## underdense amorphous InGaZnO₄ of density 5.53 g/cm³, O atom (bonded to 1 In, 1 Ga and 2 Zn; 2.93 Å from the defect) at interstitial H (charge -1; as a hydroxyl; nearest metals Ga at 2.4 Å, Zn at 2.5 Å, In at 3.1 Å, Ga at 3.4 Å and Zn at 3.6 Å)
LAK on r²SCAN geometries results
remark: such values missed their lab check; a learned potential made the glass; metals trap two of the electrons, and in HSE06 such forms are almost never as stable as charge +1; includes a lasting rearrangement of the glass
¹⁷O quadrupolar coupling constant C_Q: -2.16 MHz

## amorphous oxide with a metal composition of In:Ga:Zn = 2:1:1, O atom (bonded to 3 In; 3.89 Å from the defect) at interstitial H (charge +1; as a hydroxyl; nearest metals Ga at 2.4 Å, In at 2.7 Å, In at 2.8 Å, Ga at 2.9 Å and Zn at 3.0 Å)
HSE06 on r²SCAN geometries results
remark: such values missed their lab check; a learned potential made the glass
¹⁷O quadrupolar coupling constant C_Q: 5.15 MHz